Relaxed structures from a DFT study of HBr adsorbed on hydroxylated MgO(111), with 13.1 bridging OH per nm²

They can include metastable forms and reference structures, such as a clean host or a free molecule. Learned potentials proposed many of the starting structures, and made any amorphous part.

A slab (BrH25Mg36O48), relaxed in r2SCAN+rVV10 with the first 36 atoms held:
110
Lattice="10.2758 0 0 -5.1379 8.8991 0 0 0 26" pbc="T T F"
H 0.854 1.482 5
H 5.992 1.482 5
H 3.423 2.966 5
H 8.561 2.966 5
H 0.854 4.449 5
H 5.992 4.449 5
H -1.714 5.932 5
H 3.423 5.932 5
H 0.854 7.415 5
H 5.992 7.415 5
H -1.714 8.898 5
H 3.424 8.898 5
O 0.855 1.48 5.954
O 5.993 1.48 5.954
O 3.424 2.963 5.954
O 8.562 2.963 5.954
O 0.855 4.446 5.954
O 5.993 4.446 5.954
O -1.714 5.929 5.954
O 3.424 5.929 5.954
O 0.855 7.412 5.954
O 5.993 7.412 5.954
O -1.714 8.896 5.954
O 3.424 8.896 5.954
Mg 2.567 1.48 7.016
Mg 7.705 1.48 7.016
Mg -0.002 2.963 7.016
Mg 5.136 2.963 7.016
Mg 2.567 4.446 7.016
Mg 7.705 4.446 7.016
Mg -0.002 5.93 7.016
Mg 5.136 5.93 7.016
Mg -2.57 7.413 7.016
Mg 2.567 7.413 7.016
Mg -0.002 8.896 7.016
Mg 5.136 8.896 7.016
O 4.277 1.481 8.237
O 9.417 1.476 8.236
O 1.712 2.962 8.232
O 6.846 2.964 8.233
O -0.857 4.444 8.233
O 4.282 4.449 8.234
O 1.712 5.932 8.231
O 6.848 5.93 8.234
O -0.858 7.413 8.231
O 4.282 7.417 8.241
O -3.428 8.896 8.239
O 1.709 8.896 8.234
Mg 0.85 1.481 9.435
Mg 3.432 2.97 9.443
Mg 8.552 2.968 9.441
Mg 0.854 4.455 9.44
Mg -1.712 5.927 9.448
Mg 5.988 7.403 9.444
Mg -1.698 8.893 9.436
Mg 3.415 8.892 9.45
Mg 5.991 1.483 9.457
Mg 5.99 4.447 9.457
Mg 3.423 5.932 9.457
Mg 0.857 7.412 9.455
O 7.696 1.484 10.645
O 2.57 4.449 10.639
O -0.001 5.928 10.649
O -2.563 7.405 10.645
O 0.014 0.009 10.696
O 2.551 1.481 10.665
O 0.007 2.94 10.653
O 5.128 2.966 10.668
O 7.702 4.448 10.651
O 5.137 5.94 10.673
O 2.57 7.417 10.664
O -0.006 8.898 10.661
Mg 9.356 1.505 11.834
Mg 1.725 2.994 11.812
Mg -3.36 8.865 11.786
Mg 4.29 1.489 11.907
Mg 6.85 2.981 11.911
Mg 4.271 4.44 11.909
Mg -0.864 4.454 11.878
Mg 1.701 5.916 11.904
Mg 6.845 5.938 11.884
Mg -0.844 7.408 11.901
Mg 4.262 7.407 11.912
Mg 1.705 8.895 11.895
O 3.407 0.006 12.92
O 8.575 0.02 12.941
O 5.998 1.487 12.943
O 3.373 2.944 12.935
O -1.706 2.969 12.928
O 0.852 4.399 12.901
O 5.983 4.479 12.95
O -1.731 5.944 12.94
O 3.42 5.926 12.947
O 0.86 7.41 12.945
O -4.288 7.523 12.973
O 0.751 1.383 13.189
H 0.524 0.485 13.512
H 3.368 0.018 13.874
H 8.466 0.108 13.887
H 6.014 1.505 13.898
H -1.501 2.981 13.87
H 3.243 2.983 13.882
H 0.778 4.266 13.857
H 6.035 4.398 13.9
H -1.631 5.805 13.881
H 3.355 5.883 13.899
H -4.142 7.254 13.88
H 0.844 7.353 13.899
H 0.659 1.964 14.04
Br 0.26 2.944 15.734

A slab (BrH25Mg36O48), relaxed in r2SCAN+rVV10 with the first 36 atoms held:
110
Lattice="10.2758 0 0 -5.1379 8.8991 0 0 0 26" pbc="T T F"
H 0.854 1.482 5
H 5.992 1.482 5
H 3.423 2.966 5
H 8.561 2.966 5
H 0.854 4.449 5
H 5.992 4.449 5
H -1.714 5.932 5
H 3.423 5.932 5
H 0.854 7.415 5
H 5.992 7.415 5
H -1.714 8.898 5
H 3.424 8.898 5
O 0.855 1.48 5.954
O 5.993 1.48 5.954
O 3.424 2.963 5.954
O 8.562 2.963 5.954
O 0.855 4.446 5.954
O 5.993 4.446 5.954
O -1.714 5.929 5.954
O 3.424 5.929 5.954
O 0.855 7.412 5.954
O 5.993 7.412 5.954
O -1.714 8.896 5.954
O 3.424 8.896 5.954
Mg 2.567 1.48 7.016
Mg 7.705 1.48 7.016
Mg -0.002 2.963 7.016
Mg 5.136 2.963 7.016
Mg 2.567 4.446 7.016
Mg 7.705 4.446 7.016
Mg -0.002 5.93 7.016
Mg 5.136 5.93 7.016
Mg -2.57 7.413 7.016
Mg 2.567 7.413 7.016
Mg -0.002 8.896 7.016
Mg 5.136 8.896 7.016
O 4.28 1.481 8.231
O 9.416 1.48 8.233
O 1.712 2.965 8.232
O 6.851 2.962 8.237
O -0.857 4.45 8.235
O 4.28 4.445 8.234
O 1.713 5.934 8.241
O 6.851 5.927 8.233
O -0.857 7.412 8.234
O 4.276 7.411 8.236
O -3.43 8.895 8.233
O 1.711 8.895 8.239
Mg 0.861 1.484 9.44
Mg 5.981 1.493 9.436
Mg -1.713 2.974 9.443
Mg 3.424 5.92 9.45
Mg -4.275 7.407 9.441
Mg 0.849 7.404 9.444
Mg -1.718 8.897 9.448
Mg 3.426 8.892 9.435
Mg 3.421 2.965 9.456
Mg 0.857 4.447 9.458
Mg 5.995 4.447 9.457
Mg -1.714 5.928 9.457
O 5.125 -0.001 10.645
O 2.565 1.48 10.65
O -0.001 2.968 10.639
O 5.144 5.924 10.645
O 7.713 1.467 10.666
O 5.139 2.96 10.661
O -2.564 4.441 10.668
O 2.569 4.451 10.664
O 0.006 5.935 10.673
O -2.568 7.411 10.651
O 2.57 7.432 10.697
O 5.111 8.892 10.654
Mg 6.788 0.039 11.787
Mg -0.839 1.508 11.813
Mg 4.332 7.371 11.834
Mg 4.268 1.489 11.9
Mg 1.703 2.948 11.904
Mg 6.85 2.976 11.907
Mg -0.859 4.436 11.91
Mg 4.282 4.44 11.895
Mg -3.413 5.939 11.91
Mg 1.714 5.912 11.912
Mg -0.849 7.413 11.884
Mg -3.418 8.894 11.879
O 0.814 1.454 12.902
O 6.008 1.469 12.92
O 8.569 2.91 12.935
O 3.418 2.966 12.946
O 0.853 4.442 12.947
O 5.995 4.455 12.944
O -1.683 5.938 12.95
O 3.436 5.952 12.941
O -4.283 7.422 12.926
O -1.695 8.888 12.941
O 0.951 7.464 12.973
O 3.392 8.758 13.192
H 2.726 8.114 13.517
H 3.271 0.006 13.881
H 0.737 1.322 13.857
H 6.033 1.444 13.874
H -1.608 2.82 13.883
H 3.377 2.924 13.899
H 0.849 4.367 13.9
H 6.002 4.481 13.898
H -1.781 5.943 13.9
H 3.567 5.902 13.887
H 0.643 7.455 13.879
H -4.375 7.604 13.869
H 9.082 0.065 14.041
Br 10.138 0.192 15.734

A slab (BrH25Mg36O48), relaxed in r2SCAN+rVV10 with the first 36 atoms held:
110
Lattice="10.2758 0 0 -5.1379 8.8991 0 0 0 26" pbc="T T F"
H 0.854 1.482 5
H 5.992 1.482 5
H 3.423 2.966 5
H 8.561 2.966 5
H 0.854 4.449 5
H 5.992 4.449 5
H -1.714 5.932 5
H 3.423 5.932 5
H 0.854 7.415 5
H 5.992 7.415 5
H -1.714 8.898 5
H 3.424 8.898 5
O 0.855 1.48 5.954
O 5.993 1.48 5.954
O 3.424 2.963 5.954
O 8.562 2.963 5.954
O 0.855 4.446 5.954
O 5.993 4.446 5.954
O -1.714 5.929 5.954
O 3.424 5.929 5.954
O 0.855 7.412 5.954
O 5.993 7.412 5.954
O -1.714 8.896 5.954
O 3.424 8.896 5.954
Mg 2.567 1.48 7.016
Mg 7.705 1.48 7.016
Mg -0.002 2.963 7.016
Mg 5.136 2.963 7.016
Mg 2.567 4.446 7.016
Mg 7.705 4.446 7.016
Mg -0.002 5.93 7.016
Mg 5.136 5.93 7.016
Mg -2.57 7.413 7.016
Mg 2.567 7.413 7.016
Mg -0.002 8.896 7.016
Mg 5.136 8.896 7.016
O 4.278 1.481 8.235
O 9.418 1.483 8.238
O 1.709 2.965 8.238
O 6.849 2.963 8.236
O -0.855 4.442 8.241
O 4.281 4.447 8.233
O 1.712 5.93 8.236
O 6.85 5.926 8.23
O -0.854 7.411 8.23
O 4.281 7.416 8.235
O -3.427 8.898 8.231
O 1.711 8.896 8.233
Mg 0.853 1.484 9.436
Mg 3.437 2.968 9.441
Mg 0.854 4.455 9.45
Mg 5.992 7.403 9.436
Mg -1.703 8.892 9.436
Mg 3.415 8.889 9.442
Mg 5.992 1.479 9.454
Mg 8.556 2.97 9.451
Mg 5.995 4.448 9.456
Mg -1.712 5.928 9.453
Mg 3.427 5.931 9.454
Mg 0.855 7.413 9.456
O -2.565 7.407 10.623
O 0.008 0.017 10.659
O 2.549 1.484 10.658
O 7.7 1.477 10.652
O 0.009 2.95 10.702
O 5.137 2.964 10.66
O -2.564 4.444 10.666
O 2.576 4.452 10.651
O 0.001 5.925 10.667
O 5.141 5.935 10.657
O 2.569 7.415 10.66
O -0.005 8.896 10.657
Mg 9.365 1.448 11.826
Mg 1.772 2.995 11.82
Mg -3.4 8.855 11.786
Mg 4.29 1.474 11.898
Mg 6.853 2.967 11.892
Mg 4.297 4.446 11.906
Mg -0.868 4.467 11.912
Mg -3.431 5.946 11.9
Mg 1.71 5.929 11.89
Mg -0.866 7.426 11.9
Mg 4.284 7.404 11.898
Mg 1.708 8.883 11.907
O 3.38 0.021 12.909
O 6.008 1.482 12.942
O 3.419 2.954 12.932
O 6.013 4.449 12.946
O -1.718 5.943 12.947
O 3.417 5.919 12.941
O 0.848 7.397 12.947
O -4.278 7.467 12.909
O 3.437 8.897 12.933
O -1.666 2.937 12.955
O 0.857 4.386 12.958
O 0.781 1.611 13.185
H 0.349 2.414 13.536
H 8.691 0.003 13.883
H 5.928 1.452 13.893
H 3.362 2.858 13.882
H 8.394 2.93 13.886
H 5.98 4.512 13.899
H 0.98 4.589 13.885
H 3.489 5.978 13.892
H -1.784 6.058 13.894
H 0.811 7.463 13.899
H -4.162 7.618 13.857
H -1.947 8.898 13.857
H 1.075 1.097 14.033
Br 1.618 0.163 15.709

A slab (BrH25Mg36O48), relaxed in r2SCAN+rVV10 with the first 36 atoms held:
110
Lattice="10.2758 0 0 -5.1379 8.8991 0 0 0 26" pbc="T T F"
H 0.854 1.482 5
H 5.992 1.482 5
H 3.423 2.966 5
H 8.561 2.966 5
H 0.854 4.449 5
H 5.992 4.449 5
H -1.714 5.932 5
H 3.423 5.932 5
H 0.854 7.415 5
H 5.992 7.415 5
H -1.714 8.898 5
H 3.424 8.898 5
O 0.855 1.48 5.954
O 5.993 1.48 5.954
O 3.424 2.963 5.954
O 8.562 2.963 5.954
O 0.855 4.446 5.954
O 5.993 4.446 5.954
O -1.714 5.929 5.954
O 3.424 5.929 5.954
O 0.855 7.412 5.954
O 5.993 7.412 5.954
O -1.714 8.896 5.954
O 3.424 8.896 5.954
Mg 2.567 1.48 7.016
Mg 7.705 1.48 7.016
Mg -0.002 2.963 7.016
Mg 5.136 2.963 7.016
Mg 2.567 4.446 7.016
Mg 7.705 4.446 7.016
Mg -0.002 5.93 7.016
Mg 5.136 5.93 7.016
Mg -2.57 7.413 7.016
Mg 2.567 7.413 7.016
Mg -0.002 8.896 7.016
Mg 5.136 8.896 7.016
O 4.28 1.48 8.235
O 9.418 1.481 8.235
O 1.71 2.963 8.235
O 6.849 2.964 8.235
O -0.858 4.447 8.235
O 4.28 4.447 8.234
O 1.71 5.93 8.235
O 6.849 5.929 8.235
O -0.858 7.412 8.235
O 4.28 7.413 8.235
O -3.427 8.897 8.233
O 1.71 8.896 8.233
Mg 0.854 1.48 9.447
Mg 5.993 1.479 9.446
Mg 3.424 2.964 9.446
Mg 8.562 2.965 9.449
Mg 0.852 4.447 9.449
Mg 5.993 4.447 9.446
Mg -1.714 5.928 9.449
Mg 3.424 5.929 9.446
Mg 0.854 7.413 9.447
Mg 5.993 7.414 9.446
Mg -1.716 8.896 9.446
Mg 3.422 8.896 9.446
O 2.567 1.481 10.659
O 7.703 1.477 10.656
O -0.004 2.966 10.664
O 5.137 2.963 10.659
O -2.568 4.447 10.664
O 2.57 4.447 10.657
O -0.004 5.927 10.664
O 5.137 5.93 10.658
O -2.573 7.416 10.656
O 2.567 7.412 10.659
O -0.002 8.896 10.658
O 5.136 8.897 10.658
Mg 4.28 1.48 11.875
Mg 9.418 1.479 11.872
Mg 1.711 2.963 11.873
Mg 6.848 2.963 11.873
Mg -0.858 4.447 11.904
Mg 4.281 4.447 11.881
Mg 1.711 5.93 11.873
Mg 6.848 5.93 11.873
Mg -0.858 7.414 11.872
Mg 4.28 7.413 11.875
Mg -3.428 8.897 11.881
Mg 1.71 8.895 11.881
O 0.854 1.481 12.939
O 5.993 1.482 12.94
O 3.422 2.962 12.94
O 8.557 2.955 12.943
O 0.863 4.447 12.943
O 5.994 4.447 12.939
O -1.719 5.938 12.943
O 3.422 5.931 12.94
O 0.854 7.412 12.939
O 5.993 7.411 12.94
O -1.713 8.895 12.94
O 3.425 8.898 12.94
H 3.421 0.016 13.893
H 0.831 1.519 13.892
H 5.976 1.471 13.893
H 8.487 2.83 13.886
H 3.437 2.959 13.894
H 0.98 4.447 13.889
H 6.039 4.447 13.892
H 3.437 5.934 13.893
H -1.788 6.062 13.886
H 0.831 7.375 13.892
H 5.976 7.422 13.893
H 3.422 8.877 13.893
Br -0.894 4.445 15.9
H -0.879 4.447 17.323

A slab (BrH25Mg36O48), relaxed in r2SCAN+rVV10 with the first 36 atoms held:
110
Lattice="10.2758 0 0 -5.1379 8.8991 0 0 0 26" pbc="T T F"
H 0.854 1.482 5
H 5.992 1.482 5
H 3.423 2.966 5
H 8.561 2.966 5
H 0.854 4.449 5
H 5.992 4.449 5
H -1.714 5.932 5
H 3.423 5.932 5
H 0.854 7.415 5
H 5.992 7.415 5
H -1.714 8.898 5
H 3.424 8.898 5
O 0.855 1.48 5.954
O 5.993 1.48 5.954
O 3.424 2.963 5.954
O 8.562 2.963 5.954
O 0.855 4.446 5.954
O 5.993 4.446 5.954
O -1.714 5.929 5.954
O 3.424 5.929 5.954
O 0.855 7.412 5.954
O 5.993 7.412 5.954
O -1.714 8.896 5.954
O 3.424 8.896 5.954
Mg 2.567 1.48 7.016
Mg 7.705 1.48 7.016
Mg -0.002 2.963 7.016
Mg 5.136 2.963 7.016
Mg 2.567 4.446 7.016
Mg 7.705 4.446 7.016
Mg -0.002 5.93 7.016
Mg 5.136 5.93 7.016
Mg -2.57 7.413 7.016
Mg 2.567 7.413 7.016
Mg -0.002 8.896 7.016
Mg 5.136 8.896 7.016
O 4.278 1.479 8.235
O 9.418 1.477 8.239
O 1.71 2.962 8.231
O 6.848 2.963 8.233
O -0.857 4.444 8.235
O 4.283 4.449 8.23
O 1.711 5.934 8.23
O 6.849 5.93 8.236
O -0.857 7.412 8.233
O 4.283 7.417 8.241
O -3.429 8.894 8.238
O 1.711 8.896 8.236
Mg 0.853 1.476 9.436
Mg 3.434 2.968 9.436
Mg 8.552 2.971 9.441
Mg 0.854 4.458 9.436
Mg -1.703 8.892 9.442
Mg 5.991 1.482 9.454
Mg 5.991 4.447 9.456
Mg -1.712 5.929 9.454
Mg 3.425 5.932 9.453
Mg 0.856 7.412 9.456
Mg 5.991 7.405 9.45
Mg 3.418 8.89 9.45
O 2.571 4.453 10.624
O 0.007 0.012 10.703
O 2.547 1.477 10.658
O 7.698 1.484 10.652
O 0.006 2.945 10.658
O 5.132 2.964 10.657
O 7.706 4.445 10.661
O 0.002 5.926 10.657
O 5.137 5.936 10.666
O -2.563 7.409 10.652
O 2.573 7.417 10.667
O -0.002 8.896 10.661
Mg 9.364 1.515 11.822
Mg 1.736 3.006 11.786
Mg -3.369 8.866 11.825
Mg 4.289 1.487 11.897
Mg 6.844 2.977 11.906
Mg 4.271 4.434 11.9
Mg -0.855 4.457 11.898
Mg 1.706 5.915 11.9
Mg 6.847 5.931 11.891
Mg -0.843 7.415 11.907
Mg 4.269 7.394 11.912
Mg 1.715 8.894 11.891
O 3.419 0.007 12.933
O 6.007 1.479 12.942
O 3.378 2.94 12.908
O -1.701 2.963 12.933
O 0.858 4.395 12.909
O 5.984 4.462 12.947
O -1.721 5.941 12.942
O 3.418 5.919 12.947
O 0.874 7.413 12.947
O 8.614 0.027 12.957
O -4.283 7.469 12.956
O 0.783 1.351 13.185
H 0.318 0.567 13.538
H 8.383 0.033 13.886
H 3.36 0.105 13.882
H 5.921 1.51 13.893
H -1.587 2.961 13.882
H 3.19 2.963 13.856
H 0.972 4.243 13.857
H 5.948 4.401 13.899
H 3.352 5.805 13.894
H -1.654 5.884 13.893
H -4.168 7.278 13.886
H 0.839 7.35 13.899
H 1.082 1.863 14.032
Br 1.622 2.796 15.711

A slab (BrH25Mg36O48), relaxed in r2SCAN+rVV10 with the first 36 atoms held:
110
Lattice="10.2758 0 0 -5.1379 8.8991 0 0 0 26" pbc="T T F"
H 0.854 1.482 5
H 5.992 1.482 5
H 3.423 2.966 5
H 8.561 2.966 5
H 0.854 4.449 5
H 5.992 4.449 5
H -1.714 5.932 5
H 3.423 5.932 5
H 0.854 7.415 5
H 5.992 7.415 5
H -1.714 8.898 5
H 3.424 8.898 5
O 0.855 1.48 5.954
O 5.993 1.48 5.954
O 3.424 2.963 5.954
O 8.562 2.963 5.954
O 0.855 4.446 5.954
O 5.993 4.446 5.954
O -1.714 5.929 5.954
O 3.424 5.929 5.954
O 0.855 7.412 5.954
O 5.993 7.412 5.954
O -1.714 8.896 5.954
O 3.424 8.896 5.954
Mg 2.567 1.48 7.016
Mg 7.705 1.48 7.016
Mg -0.002 2.963 7.016
Mg 5.136 2.963 7.016
Mg 2.567 4.446 7.016
Mg 7.705 4.446 7.016
Mg -0.002 5.93 7.016
Mg 5.136 5.93 7.016
Mg -2.57 7.413 7.016
Mg 2.567 7.413 7.016
Mg -0.002 8.896 7.016
Mg 5.136 8.896 7.016
O 4.28 1.48 8.236
O 9.418 1.476 8.23
O 1.714 2.961 8.23
O 6.85 2.965 8.235
O -0.859 4.448 8.231
O 4.279 4.446 8.233
O 1.708 5.93 8.235
O 6.849 5.933 8.238
O -0.86 7.415 8.238
O 4.28 7.413 8.236
O -3.424 8.892 8.241
O 1.712 8.897 8.233
Mg 8.561 2.952 9.435
Mg 0.865 4.442 9.435
Mg 5.983 4.438 9.441
Mg -1.716 5.934 9.436
Mg 0.866 7.417 9.442
Mg 5.987 7.419 9.45
Mg 3.422 0.005 9.45
Mg 0.857 1.478 9.453
Mg 5.995 1.481 9.454
Mg 3.423 2.963 9.456
Mg 3.422 5.928 9.454
Mg 3.425 8.897 9.456
O 0.003 2.957 10.623
O 5.144 0.001 10.652
O 2.568 1.475 10.666
O 7.709 1.484 10.658
O 5.138 2.965 10.661
O 2.563 4.446 10.657
O -2.563 4.465 10.658
O -0.022 5.933 10.659
O 5.13 5.926 10.651
O -2.562 7.398 10.702
O 2.567 7.413 10.66
O -5.134 8.892 10.667
Mg -0.833 4.404 11.785
Mg 6.794 5.894 11.82
Mg -0.802 7.445 11.828
Mg 1.702 0.017 11.912
Mg -0.863 1.495 11.901
Mg 4.279 1.481 11.891
Mg 1.702 2.976 11.899
Mg 6.852 2.953 11.898
Mg 4.275 4.433 11.907
Mg 1.719 5.923 11.897
Mg 4.285 7.415 11.891
Mg 1.727 8.894 11.906
O 0.85 1.492 12.947
O 5.987 1.469 12.942
O 3.415 2.949 12.946
O -1.709 3.015 12.91
O 6.006 4.447 12.932
O 0.808 4.471 12.909
O 3.439 5.932 12.941
O 0.85 7.403 12.934
O 3.445 8.895 12.947
O -4.226 7.382 12.96
O -1.711 8.846 12.953
O -1.785 6.06 13.185
H -2.277 6.824 13.543
H 3.539 0.126 13.886
H 8.54 0.059 13.899
H 6.052 1.522 13.893
H 0.788 1.606 13.895
H 3.378 3.006 13.899
H -1.594 3.17 13.857
H 0.621 4.447 13.857
H 6.118 4.45 13.882
H 3.351 5.9 13.892
H 0.789 7.305 13.883
H 5.808 7.383 13.885
H -1.473 5.551 14.031
Br -0.934 4.623 15.712

A slab (BrH25Mg36O48), relaxed in r2SCAN+rVV10 with the first 36 atoms held:
110
Lattice="10.2758 0 0 -5.1379 8.8991 0 0 0 26" pbc="T T F"
H 0.854 1.482 5
H 5.992 1.482 5
H 3.423 2.966 5
H 8.561 2.966 5
H 0.854 4.449 5
H 5.992 4.449 5
H -1.714 5.932 5
H 3.423 5.932 5
H 0.854 7.415 5
H 5.992 7.415 5
H -1.714 8.898 5
H 3.424 8.898 5
O 0.855 1.48 5.954
O 5.993 1.48 5.954
O 3.424 2.963 5.954
O 8.562 2.963 5.954
O 0.855 4.446 5.954
O 5.993 4.446 5.954
O -1.714 5.929 5.954
O 3.424 5.929 5.954
O 0.855 7.412 5.954
O 5.993 7.412 5.954
O -1.714 8.896 5.954
O 3.424 8.896 5.954
Mg 2.567 1.48 7.016
Mg 7.705 1.48 7.016
Mg -0.002 2.963 7.016
Mg 5.136 2.963 7.016
Mg 2.567 4.446 7.016
Mg 7.705 4.446 7.016
Mg -0.002 5.93 7.016
Mg 5.136 5.93 7.016
Mg -2.57 7.413 7.016
Mg 2.567 7.413 7.016
Mg -0.002 8.896 7.016
Mg 5.136 8.896 7.016
O -0.857 1.484 8.235
O 4.28 1.479 8.234
O 1.713 2.967 8.241
O 6.85 2.961 8.233
O -0.857 4.446 8.234
O 4.276 4.444 8.236
O 1.711 5.929 8.239
O 6.846 5.929 8.233
O -0.858 7.414 8.231
O 4.278 7.413 8.233
O -3.426 8.898 8.232
O 1.713 8.895 8.237
Mg 8.562 0.008 9.443
Mg 3.424 2.954 9.45
Mg 0.848 4.438 9.444
Mg 6.001 4.441 9.441
Mg -1.718 5.931 9.448
Mg 3.426 5.926 9.435
Mg -4.277 7.417 9.44
Mg 0.843 7.426 9.436
Mg 0.856 1.481 9.458
Mg 5.995 1.48 9.457
Mg 8.562 2.962 9.458
Mg -1.717 8.898 9.456
O -0.001 0.001 10.639
O 5.144 2.958 10.646
O -0.013 5.932 10.646
O 2.569 1.485 10.664
O 7.712 1.475 10.669
O 0.006 2.969 10.674
O 7.707 4.445 10.652
O 2.57 4.466 10.697
O 5.111 5.926 10.654
O -2.573 7.413 10.65
O 2.575 7.4 10.666
O 0.001 8.893 10.662
Mg 4.332 4.405 11.834
Mg 1.65 5.972 11.787
Mg 4.299 7.441 11.812
Mg 6.85 0.01 11.907
Mg 4.282 1.474 11.896
Mg 9.416 1.469 11.91
Mg 1.714 2.946 11.912
Mg 6.863 2.974 11.91
Mg -0.849 4.447 11.885
Mg -3.419 5.928 11.88
Mg -0.871 7.422 11.901
Mg -3.436 8.881 11.905
O 3.418 -0.001 12.946
O 0.853 1.476 12.948
O 5.995 1.489 12.944
O 3.436 2.987 12.941
O 5.993 4.456 12.928
O -1.695 5.922 12.941
O 0.87 7.403 12.92
O 5.952 7.388 12.901
O 3.431 8.843 12.935
O -1.683 2.972 12.951
O 0.951 4.497 12.972
O 3.392 5.792 13.188
H 2.727 5.146 13.512
H 0.848 1.401 13.9
H 6.003 1.514 13.899
H 3.566 2.937 13.887
H 8.495 2.976 13.901
H 0.645 4.487 13.879
H 5.899 4.636 13.871
H -1.863 5.939 13.883
H 5.873 7.259 13.858
H 0.897 7.378 13.875
H 3.531 8.75 13.883
H -1.761 8.856 13.9
H 3.94 6.003 14.039
Br 4.98 6.142 15.735
